- amorphous phase of InGaZnO₄ (270 K/ps quench), Ga atom (bonded to 5 O; 3.55 Å from the defect) at an O vacancy holding two H (charge +2; as one H on metal and a hydroxyl; the missing O was bonded to 1 In, 1 Ga and 2 Zn; nearest metals Ga at 1.8 Å, In at 2.1 Å, Zn at 2.4 Å, Zn at 2.5 Å and In at 3.5 Å): r²SCAN (remark: not checked against measurements; a learned potential made the glass; without the cell's charged background, about 0.2 eV higher per unit of positive charge; with the core hole its sign may differ) Ga 1s BE shift (initial state only) vs. mean Ga BE of the defect-free film 0.66 eV, initial-state chemical shift of the Ga 1s XPS binding energy from the same atom's defect-free value 0.07 eV